When an O atom (neighbours Zn at 1.92 Å (which has 3 O), Zn at 2.05 Å (4 O), Zn at 2.06 Å (4 O), In at 2.18 Å (5 O); 2.78 Å from the defect) at an O vacancy (charge +2; the missing O was bonded to 4 Zn; nearest metals Zn at 2.4 Å, Zn at 2.5 Å, Zn at 2.5 Å, Zn at 2.6 Å and Zn at 2.8 Å) in amorphous indium-zinc oxide (1:3 In:Zn) (1 eV broadening, energy scale calibrated to ZnO's measured peak) is calculated with LAK with a full core hole on r2SCAN geometries (remark: not checked against measurements; a learned potential made the glass), the absolute height of the 1st of 4 peaks in the oxygen K-edge absorption spectrum is 1.02 Mb, the O K-edge XAS peak cross-section (peak 2 of 4) is 0.50 Mb, the σ$_{abs}$ at the 3rd of 4 O K-edge peaks is 0.49 Mb and the cross section at the 4th of 4 maxima in the O K-edge XANES is 0.47 Mb.

We ran HSE06 (relaxed in HSE06) on oxygen vacancy in amorphous indium–gallium–zinc oxide (In:Ga:Zn atomic ratio 1:3:2) (mean over sites) (remark: a learned potential made the glass; not checked against measurements; the RPA puts such levels lower in energy) and found that its E$_{CBM}$ - E(2+/0) is 0.33 eV, its +2/0 defect level depth below the conduction band edge (positive = below E$_C$), after any hop to a lower-energy site in each charge state is 0.18 eV and its E$_{CBM}$ − E(+2/0) with both charge states at the same site is 0.42 eV.

We ran HSE06 on r2SCAN+rVV10 geometries on antimony-doped Hf$_{0.5}$Zr$_{0.5}$O$_2$ in the polar Pca2_1 phase, Sb on 12.5% of cation sites with compensating V_O on 3.12% of O sites (stress-free, one quasi-random Hf14Zr14Sb4O62 cell, lowest unconstrained path found for polarization reversal in 32 formula units) and found that its calculated E$_{gap}$ (at the transition state) is 3.55 eV.

We ran B2GP-PLYP-D3(BJ)//ωB97X-D3(BJ) on the electron-impact fragmentation of RuCl₂(OH) gas into the positive ion RuCl₂⁺ and the negative ion OH⁻ (remark: not checked against measurements; a ground state's spin is unsure) and found that its thermochemical reaction threshold ΔE(0 K) is 10.38 eV.

We ran DFT (r2SCAN) on an O atom (bonded to 2 In and 1 Ga; 3.36 Å from the defect) (the lower in shift of 2 such) at interstitial H (charge +1; as a hydroxyl; nearest metals Zn at 2.4 Å, Zn at 2.4 Å, In at 2.5 Å, Ga at 2.6 Å and Ga at 2.9 Å) in a-InGaZnO$_4$ obtained at a quenching rate of 3 K ps⁻¹ (remark: not checked against measurements; a learned potential made the glass; includes a lasting rearrangement of the glass; without the cell's charged background, about 0.2 eV higher per unit of positive charge; with the core hole its sign may differ) and found that its initial-state contribution to the O 1s binding energy shift from the average over O atoms in the defect-free film is -0.32 eV and its defect-induced initial-state shift in the O 1s binding energy of the same atom is 0.14 eV.

We ran transition-state theory on ωB97M-V//r2SCAN+rVV10 on the reaction O-H* + HfCl4 → O-HfCl3* + HCl on OH-covered m-HfO$_2$($\bar{1}$11) (terminal hydroxyls: 2.3 nm⁻², bridging hydroxyls: 2.3 nm⁻²) (1.31 nm² cell, gas at 10 Pa) (remark: r2SCAN+rVV10 missed its lab check on sticking probabilities; the saddle may be that of another motion; with estimated vibrations) and found that its base-10 logarithm of the per-site net rate in s⁻¹ at 150 °C, assuming no competing reactions is 2.1, its base-10 logarithm of the per-site net rate in s⁻¹ at 250 °C, assuming no competing reactions is 4.0, its base-10 logarithm of the per-site net rate in s⁻¹ at 350 °C, assuming no competing reactions is 4.1 and its base-10 logarithm of the per-site net rate in s⁻¹ at 450 °C, assuming no competing reactions is 4.0.

When H2 adsorbed on Ni-terminated δ-Ni2Si(100) (axes b < a < c) is calculated with rev-vdW-DF2 (remark: this method missed its lab check on binding energies), the ΔG$_{ads}$ (harmonic approximation, 200 °C, 10 Pa) is 0.40 eV, the ΔG$_{ads}$ (harmonic approximation, 300 °C, 10 Pa) is 0.59 eV and the ΔG$_{ads}$ (harmonic approximation, 400 °C, 10 Pa) is 0.79 eV.

When HfCl4 adsorbed on a full inhibitor layer of dichlorodimethylsilane (bound by SiMe2Cl2 + H* → SiC2H6Cl* + HCl; 2.8 per nm²) on a-SiO$_2$ (4.1 OH/nm²) (1.45 nm² cell) is calculated with HSE06-D3(BJ)//r2SCAN+rVV10 (remark: not checked against measurements; one patch of a glass that a learned potential made; the slab has a lower form), the E$_{ads}$ of the molecule (negative = bound) is -0.62 eV.

When a C dangling bond with three Si back bonds near the interface of SiO$_2$ on 4H-SiC{0001} polar faces (0.8 Å into the 4H-SiC from interface 2, the C face, (000-1), of 4H-SiC against SiO2, total charge 0, reaction: C• + H2 → C-H + H) is calculated with LC-ωPBE + transition-state theory with a kT/h prefactor (remark: one path at one site in one model; the products have a lower arrangement; the same calculation in HSE06 missed its lab check), the log10 of the reverse-reaction rate per second with zero-point vibrational energy correction, 125 °C is 10.4 and the log10 of the reverse-reaction rate per second with zero-point vibrational energy correction, 400 °C is 11.7.

When interstitial sulfur diffusion in titanium aluminide (P4/mmm, tetragonal) (at the highest saddle for diffusion in three dimensions, S next to 3 Al and 3 Ti, host Al displaced off the lattice sites) is calculated with DFT (r2SCAN) (remark: run without spin, though r2SCAN would give the crystal moments), the vibrational quantum of S for the lower of two modes orthogonal to the reaction coordinate (rigid host) is 29 meV and the vibrational quantum of S for the higher of two modes orthogonal to the reaction coordinate (rigid host) is 67 meV.

We ran one-shot HSE06 on r2SCAN+rVV10 orbitals and geometries on a freestanding (101)-oriented ZrO$_2$ thin film 8 cation layers thick, cut from the ferroelectric orthorhombic Pca2_1 phase (polar axis c, with 3 × (O replaced by 2 F) on each face per 37 Å² cell) (remark: not checked against measurements; it may have no barrier to the lower form; only metastable; the k-mesh can miss a band edge) and found that its electron affinity χ of the positively poled surface, referenced to the bulk conduction band minimum is 3.99 eV and its χ (bulk CBM, P⁻ surface) is 5.03 eV.

We ran PBE0-D3(BJ)/SMD//B3LYP-D4 on the breaking of the silicon-silicon bond in Si(OH)$_3$-SiH$_3$ (a molecular model of silicon) by HCl under aqueous conditions (3 further explicit waters, etchant at 1 mol/L, its parts already together, direct path with no adduct) (remark: this method missed its lab check) and found that its ΔG$_{RC}$ relative to isolated reactants (T = 25 °C) is 10.5 kJ/mol, its ΔG‡ relative to separated reactants (Si-Cl forming, Si-Si breaking, 2 H transfers, 25 °C) is 122.3 kJ/mol and its Gibbs energy ΔG of the post-reactive complex relative to the reactants at infinite separation (25 °C) is -52.3 kJ/mol.

We ran HSE06-D3//r2SCAN+rVV10 on PH$_3$ on an initially clean (110) surface of GaAs (coverage 0.74 per nm², intact) (remark: the same calculation in r2SCAN+rVV10 missed its lab check) and found that its electronic adsorption energy ΔE$_{ads}$, exothermic negative is -0.96 eV.

When the bond scission of adsorbed SiI(CH$_3$)$_2$ that gives Si(CH$_3$)$_2$* and I* on copper (111) is calculated with harmonic transition-state theory on RPBE//rev-vdW-DF2 (remark: an adsorbate has partly split), the log10(k$_f$/s⁻¹) at 200 °C is 13.0, the log10(k$_f$/s⁻¹) at 300 °C is 12.9 and the log10(k$_f$/s⁻¹) at 400 °C is 12.9.

We ran transition-state theory on rev-vdW-DF2//r2SCAN+rVV10 on the reaction N-H* + Hf(NEtMe)4 → N-Hf(NEtMe)3* + HNEtMe (Hf(NEtMe)4 = tetrakis(ethylmethylamido)hafnium) at a full inhibitor layer of acetylacetone (enol) (bound by Hacac + NH2* → C5H7O2* + NH3; 3.4 per nm²), less one molecule per cell, on amorphous Si$_3$N$_4$ surface with 4.3 NH$_2$ nm⁻² and 4.3 NH nm⁻² (1.16 nm² cell, gas at 10 Pa) (remark: not checked against measurements; crowded by its periodic images; from a constrained structure, not a true saddle; its edge-sharing tetrahedra may be unusually reactive; one patch of a glass that a learned potential made; the slab has a lower form; with estimated vibrations) and found that its base-10 logarithm of the per-site net rate in s⁻¹ at 150 °C, assuming no competing reactions is -27.3, its base-10 logarithm of the per-site net rate in s⁻¹ at 250 °C, assuming no competing reactions is -22.9 and its base-10 logarithm of the per-site net rate in s⁻¹ at 350 °C, assuming no competing reactions is -20.0.

When the reaction Si-N + H2 → Si-H + H-N of one molecule with one Si-N bond in Si$_{52}$N$_{56}$H$_{16}$ model of Si-rich a-SiN:H with 13% hydrogen content (at one 1.79 Å bond picked as typical, with the attacked Si bonded to 1 H, 2 N and 1 Si, and the leaving N to 3 Si at angles of 108° and 115° to the bond) is calculated with r2SCAN on r2SCAN+rVV10 geometries (remark: not checked against measurements; the glass is a bond-switching model), the pre-reaction complex (PRC) formation energy from the free gas molecule and the empty glass host is 0.69 eV.

When HfRuGe (P$\bar{6}$2m, hexagonal) (r2SCAN structure) is calculated with LAK, the ⟨v$_F$⟩ is 5.50 ×10⁵ m/s.

We ran scalar-relativistic r2SCAN on an isolated pair of neutral V and Te atoms (lowest electronic state found, spin-unrestricted) and found that its mean-square total spin ⟨S²⟩ at a distance of 1.3 Å is 8.77, its mean-square total spin ⟨S²⟩ at a distance of 1.4 Å is 8.79, its mean-square total spin ⟨S²⟩ at a distance of 1.5 Å is 3.81, its mean-square total spin ⟨S²⟩ at a distance of 1.6 Å is 3.82, its mean-square total spin ⟨S²⟩ at a distance of 1.8 Å is 3.84 and its mean-square total spin ⟨S²⟩ at a distance of 2 Å is 3.90.

We ran DFT (r2SCAN) on strontium-doped HfO$_2$ in the polar Pca2_1 phase, Sr on 3.12% of cation sites with compensating V_O on 1.56% of O sites ((111) film at 0% biaxial strain, one quasi-random Hf31SrO63 cell, uniform polarization reversal through the tetragonal structure) (remark: the same calculation in r2SCAN+rVV10 missed its lab check; the tetragonal structure is distorted; real films switch at far lower fields) and found that its ideal coercive field from the steepest point of the switching energy profile, forward is 19.0 MV/cm and its intrinsic coercive field from the maximum slope of the switching path, backward is 11.6 MV/cm.

We ran rev-vdW-DF2 on the reaction Ir(cyclo[CCH2CH2CHCHCH2CH2CH])* → Ir* + cyclo[CCH2CH2CHCHCH2CH2CH]* on Ir(111) precovered with 3.9 O per nm² (1.03 nm² cell) (remark: the saddle has no imaginary mode on a rigid slab; the layer rearranges into a higher form than its reference, and a lower one may exist; the barrier may be too low, as DFT didn't follow the whole path; DFT didn't follow the whole path) and found that its breaking Ir-C bond distance at the TS is 2.91 Å, its Bader charge on the adsorbate in the transition state (net) is 0.37 e and its zero-point vibrational energy correction to the forward reaction barrier is -0.07 eV.

We ran DFT (r2SCAN) on monoclinic (P21/c) ZrO2 with Y on 12.5% of the cation sites and compensating vacancies on 3.12% of the O sites, with the dopants clustered on neighbouring sites (stress-free, Zr28Y4O62 cell) and found that its mean static relative permittivity at constant strain is 19.4, its one third of the trace of the optical dielectric tensor is 4.66, its lowest principal low-frequency permittivity at constant strain, electronic plus ionic is 16.7, its intermediate principal static κ at fixed strain is 19.7 and its highest principal component of the static clamped-strain permittivity is 21.6.

When the WCl$_4$(C$_2$H$_4$)⁺ + O + 2e⁻ channel in electron ionization of gaseous WOCl$_4$(C$_2$H$_4$) is calculated with r2SCAN-D4//ωB97X-D3(BJ) (remark: not checked against measurements), the thermochemical reaction threshold ΔE(0 K) is 13.87 eV.

When Sb on P's site in zinc-blende AlP (F-43m) is calculated with hybrid DFT (HSE06) (remark: not converged with the cell's size), the zero-phonon energy for electron capture at a centre of charge +1 is 2.13 eV, the Franck–Condon relaxation energy on electron trapping by the +1 charge state is 0.29 eV, the average phonon energy for electron capture in charge state +1 is 44 meV, the lower-bound Huang-Rhys factor for capture of an electron by the defect with charge +1 is 6.7, the classical barrier for electron capture by multiphonon emission at a center of charge +1 is 2.86 eV and the emission peak energy for radiative electron capture in charge state +1 is 1.84 eV.

When phosphorus at the gallium position (P$_{\mathrm{Ga}}$) in beta-gallium oxide (C2/m, monoclinic) (charge +2, on the Ga site with 4 O at 1.84 to 1.87 Å, atom: O with 1 P at 1.57 Å and 2 Ga at 1.95 to 2.22 Å, 1.6 Å from the defect) is calculated with DFT (r2SCAN), the QTAIM atomic charge of O in the ground state is -1.47 e and the Bader charge difference Δq of O (defective minus pristine crystal) is -0.17 e.